{"compound": "the gas-phase addition OsO4 + H2 → OsO2(OH)2", "method": "transition-state theory with Eckart tunneling on PBE0-D3(BJ)//ωB97X-D3(BJ)", "remark": "not checked against measurements; may be far slower at low pressure", "log10 of the high-pressure-limit rate constant (cm³ molecule⁻¹ s⁻¹) at 100 °C": -24.1, "log10 of the high-pressure-limit rate constant (cm³ molecule⁻¹ s⁻¹) at 200 °C": -21.6, "log10 of the high-pressure-limit rate constant (cm³ molecule⁻¹ s⁻¹) at 300 °C": -19.9, "log10 of the high-pressure-limit rate constant (cm³ molecule⁻¹ s⁻¹) at 400 °C": -18.6}
{"compound": "bare amorphous HfO2", "system": "MoCl5 adsorbed on a full inhibitor layer of (dimethylamino)trimethylsilane (bound by SiMe3(NMe2) → SiC3H9* + C2H6N*; 0.8 per nm²), 1.19 nm² cell", "method": "HSE06-D3(BJ)//r²SCAN+rVV10", "remark": "not checked against measurements; includes a rearrangement of the surface; one patch of a glass that a learned potential made", "energy of molecular adsorption, with negative values meaning bound [eV]": -3.54}
{"compound": "a 6-atom Ni cluster on bare tetragonal W2N(001), of the β-Mo2N type", "system": "lowest form found, unreacted with the surface", "method": "RPBE", "remark": "the same calculation in r2SCAN+rVV10 missed its lab check; rests on an intact structure that is metastable against reacting with the surface; the surface is metastable, as it has a lower form; the flat form isn't level", "energy per atom to break the cluster up completely into isolated adatoms on the surface [eV]": 0.06, "detachment energy of one atom to an isolated adatom [eV]": -0.12, "formation energy per atom relative to the bulk metal [eV]": 0.17, "E_b = (E_slab + n E_atom − E_cluster/slab)/n [eV]": 3.97, "energy to split into supported clusters of 4 and 2 atoms [eV]": 0.98, "energy to split into supported clusters of 3 and 3 atoms [eV]": 0.39}
{"compound": "O vacancy near the interface of monoclinic-phase HfO₂(001) on an amorphous SiO₂ layer", "system": "2.5 Å into the monoclinic HfO2 from interface 1, at a site bonded to 4 Hf", "method": "HSE06", "remark": "one site in one model; a metastable level; this method missed its lab check", "thermodynamic transition level ε(+2/+1) referenced to the valence band maximum of monoclinic HfO₂ [eV]": 3.60, "depth of the (+2/+1) transition level below the m-HfO₂ conduction-band edge [eV]": 2.08, "thermodynamic transition level ε(+2/+1) relative to the valence band maximum of amorphous SiO₂ [eV]": 4.15, "(+2/+1) charge transition level below the CBM of amorphous SiO₂ [eV]": 3.32, "thermodynamic transition level ε(+1/0) referenced to the valence band maximum of monoclinic HfO₂ [eV]": 3.46, "depth of the (+1/0) transition level below the m-HfO₂ conduction-band edge [eV]": 2.22}
{"compound": "H interstitial in amorphous In-Ga-Zn-O (In:Ga:Zn = 4:1:1)", "system": "mean over samples", "method": "HISS", "remark": "a learned potential made the glass; not checked against measurements", "thermodynamic transition level (+1/-1) below E_C (most favorable site per charge state, only hydride configurations at q = -1) [eV]": -0.75}
{"compound": "dimethylaluminium chloride adsorbed on adsorbate-free InP(110)", "system": "coverage 0.68 per nm², intact", "method": "HSE06-D3//r²SCAN+rVV10", "remark": "the same calculation in r2SCAN+rVV10 missed its lab check; counts from the monomer, though the vapour can be largely dimers", "ΔE_ads (negative means binding) [eV]": -2.05}
{"compound": "gaseous GeCl3(OSiMe3)", "system": "name: trichloro(trimethylsiloxy)germane", "method": "r²SCAN-D4//ωB97X-D3(BJ)", "remark": "not checked against measurements", "vertical ionization potential [eV]": 9.83, "ionization energy (adiabatic) [eV]": 9.19, "E(neutral) − E(anion) with both at the neutral equilibrium geometry [eV]": 0.32, "adiabatic electron affinity [eV]": 1.80, "vertical electron detachment energy of the anion [eV]": 3.43}
{"compound": "amorphous oxide of In and Ga in the atomic ratio 3:1", "system": "In atom (bonded to 5 O; to 6 O without the defect; 2.50 Å from the defect) at an O vacancy (charge +2; the missing O was bonded to 4 In and 1 Ga; nearest metals Ga at 2.2 Å, In at 2.2 Å, In at 2.4 Å, In at 2.5 Å and In at 2.6 Å)", "method": "r2SCAN", "remark": "not checked against measurements; a learned potential made the glass; includes a lasting rearrangement of the glass; without the cell's charged background, about 0.2 eV higher per unit of positive charge; with the core hole its sign may differ", "initial-state contribution to the In 1s binding energy shift from the average over In atoms in the defect-free film [eV]": 0.49, "initial-state ΔBE(In 1s) vs. the same atom without the defect [eV]": 0.29}
{"compound": "TiN(001)/monoclinic HfO₂(010)/TiN(001) capacitor", "system": "Ti atom (bonded to 5 N at 2.05 to 2.16 Å; 2.1 Å from the defect's centre; in the electrode's outer plane) at an O vacancy (2.0 Å into the monoclinic HfO2(010) from the electrode's outer plane) in a stack", "method": "r²SCAN ΔSCF", "remark": "atoms' shifts narrowly missed their lab check; one small model of the interface; the stack has a lower, rebuilt form", "defect-induced shift in the Ti 2p binding energy of the same atom [eV]": -0.32}
{"compound": "a-InGaZnO (In:Ga:Zn = 1:3:6)", "system": "O atom (bonded to 3 Zn; 2.84 Å from the defect) at an O vacancy holding two H (charge +2; as one H on metal and a hydroxyl; the missing O was bonded to 1 Ga and 3 Zn; nearest metals Ga at 1.8 Å, Zn at 2.1 Å, Zn at 2.3 Å, Zn at 2.8 Å and Zn at 3.3 Å)", "method": "r2SCAN", "remark": "such values missed their lab check; a learned potential made the glass; the structure isn't a minimum in HSE06", "oxygen-17 quadrupolar coupling C_Q [MHz]": 4.01, "η (EFG)": 0.44}
{"compound": "C₃≡Si• defect near the nitrided SiO₂/4H-SiC interface on the (0001) and (000-1) faces", "system": "0.7 Å into the 4H-SiC from interface 1, the Si face, (0001), of 4H-SiC against nitrided SiO2, total charge 0, reaction: Si-H + H2O → Si-OH + H2", "method": "r²SCAN + transition-state theory with a kT/h prefactor", "remark": "one path at one site in one model; not checked against measurements", "lg(k_f/s⁻¹), ZPE-corrected, at 125 °C": -4.3, "lg(k_f/s⁻¹), ZPE-corrected, at 400 °C": 3.0, "log10 of the backward rate constant in s⁻¹, including ZPE correction, at 125 °C": -23.2, "log10 of the backward rate constant in s⁻¹, including ZPE correction, at 400 °C": -8.2}
{"compound": "amorphous oxide of In and Ga in the atomic ratio 2:1", "system": "Ga atom (bonded to 4 O; 1.93 Å from the defect) at an O vacancy (charge 0; the missing O was bonded to 2 In and 1 Ga; nearest metals In at 1.5 Å, In at 1.8 Å, Ga at 1.9 Å, Ga at 3.5 Å and In at 3.6 Å)", "method": "r2SCAN", "remark": "not checked against measurements; a learned potential made the glass; with the core hole its sign may differ", "initial-state contribution to the Ga 1s binding energy shift from the average over Ga atoms in the defect-free film [eV]": -0.02, "initial-state ΔBE(Ga 1s) vs. the same atom without the defect [eV]": 0.32}
{"compound": "amorphous SiO₂ with 4.1 OH/nm²", "system": "tricarbonyl(trimethylenemethane)ruthenium adsorbed on a full inhibitor layer of (3-aminopropyl)triethoxysilane (bound by APTES + H* → SiC7H18NO2* + C2H6O; 1.4 per nm²), 1.45 nm² cell", "method": "r²SCAN+rVV10", "remark": "not checked against measurements; one patch of a glass that a learned potential made; the slab has a lower form", "energy of molecular adsorption, with negative values meaning bound [eV]": -0.64}
{"compound": "second transition state in the aqueous cleavage of the Si-Si bond of SiH2(OH)-SiH2BH3⁻ (a cluster model of boron-doped silicon) by F⁻", "system": "3 further explicit waters, etchant at 1 mol/L, associative path; at this point: Si-Si breaks and 2 H transfers", "method": "ωB97M-V/SMD//B3LYP-D4", "remark": "continuum solvation is poor at so high a charge", "Wiberg bond index (WBI) for the Si-Si bond to the departing group": 0.09, "net atomic charge of the silicon centre from intrinsic atomic orbitals [e]": 1.42, "leaving-silicon IAO charge [e]": -0.18}
{"compound": "Si–Ge bond oxidation in Si(OH)₃-GeH₃ (SiGe model cluster) by aqueous HO₂⁻", "system": "3 further explicit waters, etchant at 1 mol/L, multistep oxidation", "method": "ωB97M-V/SMD//B3LYP-D4", "remark": "this method missed its lab check; the change with temperature is unreliable; ωB97M-V's barriers for Ge and SiGe are far above those from measured etch rates", "Gibbs free energy barrier at 80 °C (largest rise from the reactants or any preceding minimum) [kJ/mol]": 40.9, "log10(k_Eyring/s⁻¹) per bond at 80 °C with 1 mol/L etchant": 6.8}
{"compound": "Si(100)-(2×1), with one F on each dimer atom", "system": "etch step (*Si)2SiF2 + F(g) → (*Si)SiF3 + *Si• (F• breaking the Si-Si back bond; once the site has reacted with 1 F2), 1.18 nm² cell", "method": "RPBE//r²SCAN+rVV10", "remark": "not checked against measurements; its electronic state is in doubt", "energy change from the separated reactants to the product [eV]": -3.76}
{"compound": "SiI₃CH₂CHCH₂ adsorption on Si-terminated MnP-type RhSi(011), axes ordered b < a < c", "method": "rev-vdW-DF2", "ΔZPE_ads [eV]": 0.02, "Bader net charge Q_ads [e]": -1.08, "Δφ on adsorption at 1.58 nm² per adsorbate [eV]": -0.33, "highest-frequency harmonic mode of the adsorbate [cm^-1]": 2961}
{"compound": "sp²-bonded amorphous BN", "system": "one He atom, at one cell's bottleneck, in a ring of 6 B and 6 N atoms, centred 1.81 Å from the nearest atom of the undisturbed glass, closest contact He to N 2.02 Å", "method": "r²SCAN+rVV10", "remark": "the glass is a bond-switching model", "length of the diffusive jump over the energy barrier [Å]": 5.2, "max net atomic shift over the hop (glass atoms only) [Å]": 0.1, "activation energy for that single hop out of the shallower well (coarser computational settings) [eV]": 1.33, "single-hop migration barrier from the deeper site (coarser settings) [eV]": 1.61}
{"compound": "single magnesium adatom on suspended monolayer TiS₂ (1T polytype) without defects", "method": "r²SCAN+rVV10", "remark": "not checked against measurements", "penetration barrier through the sheet from the landing site [eV]": 3.04}
{"compound": "gaseous OsOCl2⁺", "system": "doublet, cation of: dichlorooxoosmium", "method": "ωB97X-D3(BJ)", "Hirshfeld charge on Os [e]": 0.70, "Hirshfeld charge on O [e]": -0.02, "Hirshfeld charge on each Cl atom [e]": 0.16, "Hirshfeld spin population on the Os atom": 0.71, "Hirshfeld spin population on the O atom": -0.07, "Hirshfeld ρ_s per Cl atom": 0.18}
{"compound": "tantalum silicide Ta₂Si", "space_group": "No. 140", "system": "migration of a lattice Ta atom into a neighboring V_Ta site, 3.26 Å jump with fractional vector 0.5, 0.17, 0", "method": "RPBE + a wind-force scattering model", "remark": "the same calculation in r2SCAN missed its lab check; its sign is often wrong in transition metals", "wind effective charge–resistivity product K for current along the hop direction (negative if the atom is pushed with the electrons) [μΩ·cm]": -72}
{"compound": "CH₄ on the (321) surface of molybdenum", "method": "optB88-vdW//rev-vdW-DF2", "remark": "the same calculation in rev-vdW-DF2 missed its lab check", "binding energy to the surface (negative if bound) [eV]": -0.25}
{"compound": "a-InGaZnO (In:Ga:Zn = 5:1:6)", "system": "O atom (neighbours Zn at 1.91 Å (which has 4 O), Zn at 1.98 Å (4 O), In at 2.10 Å (4 O); 1.74 Å from the defect) at an O vacancy (charge +2; the missing O was bonded to 2 In and 2 Zn; nearest metals In at 2.2 Å, Zn at 2.2 Å, Zn at 2.2 Å, In at 2.3 Å and Zn at 3.6 Å)", "method": "LAK on r²SCAN geometries", "remark": "such values missed their lab check; a learned potential made the glass; includes a lasting rearrangement of the glass", "oxygen-17 quadrupolar coupling C_Q [MHz]": 4.64, "η (EFG)": 0.50}
{"compound": "beta-Si₃N₄", "system": "Ti at an interstitial site (Tiᵢ), charge +2, spin 1, about S6 symmetry, nucleus: Ti with 6 N at 2.39 Å, part of the defect and with the most spin", "method": "r²SCAN on HSE06 geometries", "remark": "not checked against measurements", "quadrupole coupling constant eQV_zz/h for titanium-47 [MHz]": 49.1}